(101) face of alpha-cristobalite SiO2 carrying 4.9 hydroxyls per square nanometre as single silanols, Ta atom (in Cl4Ta; bonded to 4 Cl, and to 2 O of the surface) of the adsorbed product of the step O-H* + TaCl5 → O-TaCl4* + HCl, coverage 0.61 per nm²
functional: PBEsol ΔSCF on r2SCAN+rVV10 geometries
remark: its lab check passed, but had no case like this; its calibration, in a metal, may not carry over; the product may have lower forms; less sure for a transition metal in a compound
core-level Ta 4f7/2 binding energy (from the vacuum level of the adsorbate-free surface, calibrated to one measured line): 32.44 eV

antiferrodistortive strontium titanate, Al atom occupying a Ti lattice site, charge 0, spin 1/2, about C1 symmetry, nucleus: O with 1 Al at 1.90 Å, 1 Ti at 1.96 Å and 4 Sr at 2.75 to 2.78 Å, 2.61 Å from the atom with the most spin
functional: DD-PBE0 on HSE06 geometries
remark: this charge is never the stable one; some of the distortion may be the host's own
isotropic ¹⁷O hyperfine coupling a: -12.3 MHz
axial ¹⁷O hyperfine coupling b (A∥ = a + 2b): -18.5 MHz
net spin on the atom (in its Voronoi cell): 0.112 electrons

(CH3)3CN adsorbed on Mo(110) precovered with 9.1 O per nm², 1.75 nm² cell
functional: r2SCAN+rVV10//rev-vdW-DF2
remark: the same calculation in rev-vdW-DF2 missed its lab check on clean surfaces
formation energy (against CH4(g), NH3(g) and H2(g)): 1.26 eV

adsorbate-free (111) surface of CoSi2 with Si/Co/Si as its top three atomic layers, Si atom (bonded to 2 H and 2 I) of intact adsorbed SiH2I2, coverage 0.91 per nm²
functional: PBEsol ΔSCF on r2SCAN+rVV10 geometries
remark: its lab check passed, but had no case like this; at best metastable, as a reacted form is lower
core-level Si 2p3/2 binding energy (from the Fermi level, calibrated to one measured line): 100.99 eV
core-level Si 2p3/2 binding-energy shift (relative to the substrate's own line): 1.41 eV

H_i in a-InGaZnO4
functional: DD-PBE0
remark: a learned potential made the glass; the activation energy is too high, to judge by measurements
standard deviation over samples of the long-range migration barrier from the deepest site (charge +1): 0.18 eV

monoclinic hafnium oxide (#14), N interstitial defect, charge +3
functional: r²SCAN
remark: such values missed their lab check
initial-state O 1s binding-energy shift from the perfect crystal (one atom 1.3 Å from the defect's centre, the lower in value of 2 sorts there): 4.95 eV
initial-state O 1s binding-energy shift from the perfect crystal (one atom 1.3 Å from the defect's centre, the higher in value of 2 sorts there): 5.26 eV
initial-state O 1s binding-energy shift from the perfect crystal (one atom 2.4 Å from the defect's centre): 0.60 eV
initial-state O 1s binding-energy shift from the perfect crystal (one atom 2.5 Å from the defect's centre, the lower in value of 2 sorts there): 0.50 eV
initial-state O 1s binding-energy shift from the perfect crystal (one atom 2.5 Å from the defect's centre, the higher in value of 2 sorts there): 0.63 eV
initial-state O 1s binding-energy shift from the perfect crystal (one atom 2.7 Å from the defect's centre): 0.73 eV

dissociation step *Ru(CO)3 → *Ru(CO)2 + *CO on the (10-15) facet of Ru
functional: harmonic transition-state theory on rev-vdW-DF2
remark: this method missed its lab check on barriers
log10 of the forward rate constant in s⁻¹ (200 °C): 12.9
log10 of the forward rate constant in s⁻¹ (300 °C): 13.0
log10 of the forward rate constant in s⁻¹ (400 °C): 13.0
log10 of the backward rate constant in s⁻¹ (300 °C, per site at unit coverages): 10.3

gaseous AlI3⁺, doublet, cation of: aluminium triiodide
functional: ωB97X-D3(BJ)
harmonic wavenumber (mode 1 of 6 in ascending order): 57 cm-1
harmonic wavenumber (mode 2 of 6 in ascending order): 96 cm-1
harmonic wavenumber (mode 3 of 6 in ascending order): 114 cm-1
harmonic wavenumber (mode 4 of 6 in ascending order): 178 cm-1
harmonic wavenumber (mode 5 of 6 in ascending order): 305 cm-1
harmonic wavenumber (mode 6 of 6 in ascending order): 555 cm-1

β-silicon nitride, Pt atom occupying a Si lattice site, net spin 0 μB at charge 0 and 1 μB at charge -1
functional: HISS
remark: a lower electronic state was found; such values missed their lab check
vertical emission energy if radiative (electron capture at charge 0): 3.38 eV
vertical photoionization energy (electron release from charge -1): 5.12 eV
vertical emission energy if radiative (hole capture at charge -1): 1.51 eV
vertical photoionization energy (hole release from charge 0): 3.24 eV

Mo(NH2)F6* rearrangement to Mo(HF)(NH)F5* over Mo/N-terminated β-Mo2N(001)
functional: harmonic transition-state theory on optB88-vdW//rev-vdW-DF2
remark: the same calculation in rev-vdW-DF2 missed its lab check on barriers; a bond is so stretched that an adsorbate may be little more than its pieces; only an estimate, as no saddle converged
log10 of the backward rate constant in s⁻¹ (300 °C): 7.5

a-InGaZnO (In:Ga:Zn = 10:1:1), random O atom, defect-free
functional: r2SCAN with a full core hole
remark: such values missed their lab check; a learned potential made the glass
scatter (1σ) of the centroid of the O K-edge absorption (over 32 sites): 0.28 eV
centroid of the O K-edge absorption (over 528 to 548 eV, with 1 eV broadening, calibrated to ZnO's measured peak, mean over the 3 sites where it's bonded to 2 In and 1 Ga): 538.28 eV
centroid of the O K-edge absorption (over 528 to 548 eV, with 1 eV broadening, calibrated to ZnO's measured peak, mean over the 9 sites where it's bonded to 3 In): 538.19 eV
centroid of the O K-edge absorption (over 528 to 548 eV, with 1 eV broadening, calibrated to ZnO's measured peak, mean over the 5 sites where it's bonded to 3 In and 1 Ga): 538.48 eV
centroid of the O K-edge absorption (over 528 to 548 eV, with 1 eV broadening, calibrated to ZnO's measured peak, mean over the 4 sites where it's bonded to 3 In and 1 Zn): 538.23 eV
centroid of the O K-edge absorption (over 528 to 548 eV, with 1 eV broadening, calibrated to ZnO's measured peak, mean over the 8 sites where it's bonded to 4 In): 538.26 eV

zinc-blende SiGe (#216), complex of a B atom occupying a Si lattice site and a vacant Si site, an ordered alloy, charge -1, spin 1, about Cs symmetry, nucleus: Si with 4 Ge at 2.40 to 2.41 Å, 9.67 Å from the atom with the most spin, mean of 2 alike
functional: HSE
net spin on the atom (in its Voronoi cell): 0.018 electrons
net s spin on the atom (in its PAW sphere): 0.001 electrons
net p spin on the atom (in its PAW sphere): 0.007 electrons

1:5 reaction of gaseous MoO2Cl2 and SiH4 yielding one formula unit of solid MoSi2 plus SiCl2(g), 2 SiO(g) and 10 H2(g)
functional: rev-vdW-DF2
remark: this method missed its lab check, putting depositions too far uphill
electronic reaction energy: 1.11 eV
reaction free energy with each gas at 1 bar (200 °C): -3.15 eV
reaction free energy with each gas at 1 bar (300 °C): -3.95 eV
reaction free energy with each gas at 1 bar (400 °C): -4.77 eV

Ge-N bond-breaking reaction in wet etching of an oxidized germanium nitride surface (modeled as the cluster Ge(OH)3-NHGe(OH)3) by aqueous HF, 3 further explicit waters, etchant at 1 mol/L, associative path
functional: r2SCAN-D4/SMD//B3LYP-D4
remark: this method missed its lab check
Gibbs energy of the product complex relative to the separated reactants (25 °C): -21.0 kJ/mol

diamond cubic Si (Fd-3m), interstitial Si, charge +1, spin 1/2, about C3v symmetry, nucleus: Si with 5 Si at 2.35 to 2.52 Å, 2.52 Å from the atom with the most spin, mean of 3 alike
functional: HSE
remark: this charge is never the stable one
net spin on the atom (in its Voronoi cell): 0.033 electrons
net p spin on the atom (in its PAW sphere): -0.003 electrons
net d spin on the atom (in its PAW sphere): 0.007 electrons

gaseous WH3⁺, quintet, rearranged, cation of: tungsten trihydride
functional: ωB97M-V//ωB97X-D3(BJ)
remark: the singlet is spin-contaminated, so the true gap may differ much; a ground state's spin is unsure
electronic energy of the singlet relative to the quintet: 0.43 eV